HISS predicts that ordered Sn0.5Ge0.5O [P4/nmm] (-1% uniaxial strain parallel to [100]) has a calculated min. direct gap of 2.971 eV.
r2SCAN+SOC predicts that LaCo2B2 [I4/mmm] (at 6 GPa) has a DOS within ~0.2 eV of E_F of 0.398 states/eV per atom.
DFT (r2SCAN) gives Y2NiZn intermetallic [P4/mmm] a V/N of 20.8 Å³/atom.
hybrid DFT (HSE06) predicts that Rb2MnSnS4 (rubidium manganese tin sulfide) [I-42m] has a m_h* (harmonic average over directions) of 1.332 m_e and a largest local magnetic moment (spin contribution) of 4.524 μB.
BLYP predicts that Ag3AsSe4 [P-43m] (-1.6% isotropic strain within the (111) plane) has a V/N of 29.3 Å³/atom.
hybrid DFT (HSE06) predicts that Ca2TlIO6 [R3] has a calculated E_gap of 3.70 eV.
BLYP gives VPd2Au intermetallic [Fmmm] a magnetic moment of 0.00 μ_B/atom.
hybrid DFT (HSE06) gives CoPt3 [Pm-3m] (+2.4% shear strain between [110] and [001]) a calculated E_gap of 0.00 eV.